Calculated properties

monoclinic GaI$_{2}$ [C2, No. 5], (100) surface plane, 12.4 Å film by r2SCAN => electron affinity 3.86 eV
tetragonal CaC$_{4}$O$_{4}$ [I4$_{1}$/amd, No. 141], (110) surface plane, 9.7 Å film by HSE06 => surface formation energy 0.35 J m-2
WO2 [Fm-3m], (110) surface, 5.2 Å film by PET-OMAD-S (machine-learned potential) => surface formation energy 1.49 J m-2
trigonal HfTaGaC [P$\bar{3}$m1, No. 164], In$_{\mathrm{Ga}}$ defect, 1 in 8 by r2SCAN+SOC => ΔE$_{sub}$ 0.47 eV